{"formula": "scrutinyite-type stannic oxide", "case": "ε_biax = +2.4% in the (001) plane", "xc": "CHGNet 0.3.0 (machine-learned potential)", "energy relative to the unstrained cell [meV/atom]": 8.137, "mean in-plane stress, positive in tension [GPa]": 4.193}
{"formula": "monoclinic CsRbAgSb", "sg": "P2_1/m", "xc": "r2SCAN meta-GGA", "volume [Å³/atom]": 40.2}
{"formula": "monoclinic Al2Ga2GeO8", "sg": "C2/m", "xc": "GGA-PBEsol", "volume [Å³/atom]": 10.6}
{"formula": "In3BP4", "sg": "R3m", "case": "on the lattice of Ga3BP4", "xc": "HISS", "remark": "doubtful", "theoretical smallest direct gap [eV]": 0.942}
{"formula": "orthorhombic MoRh2Cu", "sg": "Pmmm", "xc": "HSE06 hybrid DFT", "density of states within about 0.2 eV of the Fermi level [states/eV per atom]": 0.426, "mean Fermi velocity [10⁵ m/s]": 7.242}
{"formula": "monoclinic CuNiO2", "sg": "C2/m", "case": "ε_biax = -0.5% in the (001) plane", "xc": "PET-OMat-S (machine-learned potential)", "energy relative to the unstrained cell [meV/atom]": 0.429, "mean in-plane stress, positive in tension [GPa]": -1.364}
{"formula": "Ge2SnS2Se4", "sg": "P3m1", "xc": "rVV10", "remark": "doubtful: differences from other cells or methods may come from unequal k-meshes, smearings or other settings; without LO-TO splitting", "top optical phonon [cm-1]": 308}
{"formula": "cubic MgZrZn2", "sg": "Fm-3m", "xc": "revTPSS", "energy of formation [eV/atom]": -0.20}
{"formula": "tetragonal CaLaCeZn", "sg": "I4/mmm", "xc": "r2SCAN meta-GGA", "density of states within about 0.2 eV of the Fermi level [states/eV per atom]": 1.239, "spin polarisation near the Fermi level [%]": 45.28, "largest spin moment on one atom [μB]": 1.138}
{"formula": "monoclinic AlSn2GeC3N", "sg": "Pm", "xc": "r2SCAN meta-GGA", "energy of formation [eV/atom]": 0.18}
{"formula": "monoclinic PdGeSe4", "sg": "P2/m", "xc": "r²SCAN+rVV10", "lattice constant a [Å]": 6.262, "lattice constant b [Å]": 3.628, "lattice constant c [Å]": 6.297, "density [g/cm³]": 6.069, "mean distance to the nearest neighbour [Å]": 2.508, "β of the conventional cell [°]": 108.8}
{"formula": "tetragonal ReNi8", "sg": "I4/mmm", "xc": "MACE-MPA-0 (machine-learned potential)", "elastic constant C44 [GPa]": 140.1, "Poisson's ratio (Hill average)": 0.297, "longitudinal speed of sound in a polycrystal [km/s]": 5.917, "transverse speed of sound in a polycrystal [km/s]": 3.178, "elastic Debye temperature [K]": 470.1}
{"formula": "TaNb7Mo4", "sg": "I4/mmm", "xc": "SevenNet-l3i5 (machine-learned potential)", "shear modulus (Hill average) [GPa]": 20.76, "Young's modulus (Hill average) [GPa]": 60.17, "highest zone-centre vibration of the computed cell [cm⁻¹]": 204.4, "energy of mixing from Ta2Mo and Nb2Mo in the P4/mmm structure [meV/atom]": 4.573, "Poisson's ratio (Hill average)": 0.449, "longitudinal speed of sound in a polycrystal [km/s]": 4.837}
{"formula": "tetragonal ScTiPt2", "sg": "P4/mmm", "xc": "PET-OMat-S (machine-learned potential)", "volume [Å³/atom]": 17.2}
{"formula": "orthorhombic Ti5Ir", "sg": "Cmmm", "xc": "WC", "theoretical band gap [eV]": 0.00}
{"formula": "L12 TiIr3", "case": "pressurized to 20 GPa", "xc": "vdW-DF2", "remark": "without LO-TO splitting", "top optical phonon [cm-1]": 215}
{"formula": "Hf2PtS4Se2", "sg": "P3m1", "xc": "r²SCAN+D3(BJ)", "density [g/cm³]": 6.986, "mean distance to the nearest neighbour [Å]": 2.520, "lattice constant a [Å]": 3.643, "lattice constant c [Å]": 17.33, "mean distance from the Hf site to its 6 nearest neighbours [Å]": 2.569}
{"formula": "tetragonal ScSeF", "sg": "P4/nmm", "xc": "r2SCAN meta-GGA", "remark": "without LO-TO splitting", "top optical phonon [cm-1]": 350}
{"formula": "tetragonal Ti2HfCN2", "sg": "I4/mmm", "xc": "optB88-vdW", "energy of formation [eV/atom]": -1.70}
{"formula": "trigonal vanadium ditelluride", "sg": "P-3m1", "case": "under +3.6% shear between [1-100] and [0001]", "xc": "rVV10", "remark": "without LO-TO splitting", "top optical phonon [cm-1]": 248}
{"formula": "rhombohedral HgGa4Sb4Te", "sg": "R3m", "case": "+1% uniaxial strain parallel to [11-20]", "xc": "mBEEF", "theoretical band gap [eV]": 0.00}
{"formula": "tetragonal TiNbMoSi", "sg": "P4mm", "xc": "HSE06 hybrid DFT", "volume [Å³/atom]": 15.5}
{"formula": "In2SnGeS4", "sg": "P2/m", "xc": "mBEEF", "density of states within about 0.2 eV of the Fermi level [states/eV per atom]": 0.371}
{"formula": "rutile titania", "xc": "r2SCAN meta-GGA", "remark": "doubtful: two programs disagree under PBEsol", "static permittivity": 488.5, "experiment": "static permittivity = 100 (rutile, ceramic)"}
{"formula": "MoPtNi2", "sg": "I-4m2", "xc": "DFT-LDA", "remark": "doubtful: it includes the strain energy of another functional's geometry", "energy of formation [eV/atom]": -0.21}
{"formula": "trigonal InAl2P2As", "sg": "P3m1", "xc": "PET-MAD-S 1.6 (machine-learned potential)", "shear modulus (Hill average) [GPa]": 37.05, "Young's modulus (Hill average) [GPa]": 94.55, "elastic constant C11 [GPa]": 124.3, "elastic constant C12 [GPa]": 45.03, "elastic constant C13 [GPa]": 38.03, "elastic constant C33 [GPa]": 142.8}
{"formula": "trigonal CsNaCrCl6", "sg": "P312", "case": "lattice fixed to that of CsNaMoCl6", "xc": "SevenNet-0 (machine-learned potential)", "remark": "doubtful: it relaxed to a cell whose proportions differ from the given one's by over 8%; without LO-TO splitting", "top optical phonon [cm-1]": 305}
{"formula": "LaSc2NO2", "sg": "P-3m1", "xc": "GGA-PBEsol", "volume [Å³/atom]": 12.5}
{"formula": "trigonal lithium hexafluorobismuthate", "sg": "P312", "xc": "r2SCAN meta-GGA", "bulk modulus [GPa]": 29}
{"formula": "trigonal NaLiZrF6", "sg": "P312", "xc": "r2SCAN meta-GGA", "volume [Å³/atom]": 13.2}
{"formula": "GaAl2As3", "sg": "I-4m2", "case": "+2% uniaxial strain along [001]", "xc": "PBEsol on HSE06 bands + spin-orbit coupling", "electron mobility at 300 K (mean over directions) [cm²/(V s)]": 413.6, "electron mobility at 300 K (along the stress) [cm²/(V s)]": 527.5, "electron mobility at 300 K (across the stress, on average) [cm²/(V s)]": 356.7, "hole mobility at 300 K (mean over directions) [cm²/(V s)]": 345.9, "hole mobility at 300 K (along the stress) [cm²/(V s)]": 263.4, "hole mobility at 300 K (across the stress, on average) [cm²/(V s)]": 387.2}
{"formula": "rhombohedral silver iodate", "sg": "R3m", "xc": "r²SCAN+D4", "energy of formation [eV/atom]": -0.29, "experiment": "AgIO3 (Pca21): formation enthalpy = -42.02 kcal/mol, or -0.3644 eV/atom (298 K)"}